{"formula": "Ti3TaCoAl5", "sg": "P4mm", "xc": "r2SCAN+rVV10", "remark": "doubtful: it includes the strain energy of another functional's geometry", "formation energy [eV/atom]": -0.4}
{"formula": "NbMo3W2CN5", "sg": "Pm", "xc": "DFT-r2SCAN", "formation energy [eV/atom]": -0.5}
{"formula": "PbCdI4", "sg": "C2/m", "case": "atomically thin sheet, 1 ML", "xc": "rVV10", "formation energy [eV/atom]": -0.8}
{"formula": "Cs2Au4AsP", "sg": "Amm2", "xc": "DFT (LDA)", "remark": "doubtful: it includes the strain energy of another functional's geometry", "formation energy [eV/atom]": -0.3}
{"formula": "NbW2Pt2Si6", "sg": "Cm", "xc": "DFT-HSE06", "formation energy [eV/atom]": -0.3}
{"formula": "CaMgSbI", "sg": "R-3m", "xc": "DFT (LDA)", "remark": "doubtful: it includes the strain energy of another functional's geometry", "formation energy [eV/atom]": -1.2}
{"formula": "RbAuCdS2", "sg": "Pcca", "xc": "vdW-DF3-opt1", "remark": "doubtful: it includes the strain energy of another functional's geometry", "formation energy [eV/atom]": -0.8}
{"formula": "RbLiCdS2", "sg": "C2/m", "xc": "DFT-PBEsol", "formation energy [eV/atom]": -1.1}
{"formula": "NbMo3Co3", "sg": "P-6m2", "xc": "SOGGA", "formation energy [eV/atom]": -0.1}
{"formula": "Sr4IrO6", "sg": "R-3c", "xc": "DFT-r2SCAN", "formation energy [eV/atom]": -2.5}
{"formula": "Hf4Ti2Si3Ge", "sg": "Amm2", "xc": "DFT-HSE06", "formation energy [eV/atom]": -0.8}
{"formula": "Ti3VS8", "sg": "Immm", "xc": "MACE-MPA-0 (machine-learned potential)", "formation energy [eV/atom]": -1.0}
{"formula": "MgY3Ir3Zn2", "sg": "Amm2", "xc": "PET-MAD-S 1.6 (machine-learned potential)", "formation energy [eV/atom]": -0.8}
{"formula": "Mg7Zn2Al2", "sg": "C2/m", "xc": "DFT-PBEsol", "formation energy [eV/atom]": 0.0}
{"formula": "ZrMo2N3", "sg": "P63/mcm", "xc": "PET-OMat-S (machine-learned potential)", "formation energy [eV/atom]": -0.8}
{"formula": "Ta5NbMo6", "sg": "Immm", "xc": "DFT-PBEsol", "formation energy [eV/atom]": -0.2}
{"formula": "CsAlTe2", "sg": "I4/mcm", "xc": "DFT-PBEsol", "formation energy [eV/atom]": -0.8}
{"formula": "BeZn3Te2S2", "sg": "Cmm2", "xc": "DFT-PBEsol", "formation energy [eV/atom]": -0.6}
{"formula": "CsRb3Tl2Cl10", "sg": "Pmm2", "xc": "DFT-r2SCAN", "formation energy [eV/atom]": -1.6}
{"formula": "InGa6P3NSb3", "sg": "Cm", "xc": "DFT-r2SCAN", "formation energy [eV/atom]": -0.2}
{"formula": "CoAg3Cu2", "sg": "P3m1", "xc": "DFT-PBEsol", "formation energy [eV/atom]": 0.2}
{"formula": "VIr2Te4Se2", "sg": "Cm", "xc": "DFT-PBEsol", "formation energy [eV/atom]": -0.3}
{"formula": "ZrTiSn2Te8", "sg": "Cm", "xc": "rev-vdW-DF2", "formation energy [eV/atom]": -0.5}
{"formula": "Hg3Zn2Te5", "sg": "Imm2", "xc": "MS-B86bl", "remark": "doubtful: it includes the strain energy of another functional's geometry", "formation energy [eV/atom]": -0.3}